Simulation summary

diamond cubic Si (space group Fd-3m, #227), complex formed by the Si self-interstitial and a substitutional B dopant, charge 0, spin 1/2, about Cs symmetry, nucleus: Si with 1 B at 2.02 Å and 3 Si at 2.35 to 2.38 Å, 2.02 Å from the atom with the most spin by HSE06 hybrid DFT (remark: this charge is never the stable one) => atomic spin population (Voronoi partitioning) 0.012 electrons, l = 0 projected spin population in the atom's PAW sphere 0.002 electrons, N_p↑ − N_p↓ in the atom's PAW sphere -0.004 electrons, d-orbital spin population in the atom's PAW sphere 0.005 electrons